Crystal & Symmetry & Theory & Remark & Highest zone-center phonon frequency [cm-1] \\
\hline
MgLa$_{3}$Al & Cmcm, No. 63 & PET-OMat-S (machine-learned potential) & without LO-TO splitting & 209 \\
Y$_{2}$Ni$_{2}$Te & P-6m2, No. 187 & PBEsol & without LO-TO splitting & 260 \\
Mg2Sc6N & Fm-3m & MACE-MPA-0 (machine-learned potential) & without LO-TO splitting & 391 \\
Ni$_{3}$Cu$_{2}$Al$_{3}$ & P-1, No. 2 & EAM (force field) & without LO-TO splitting & 317 \\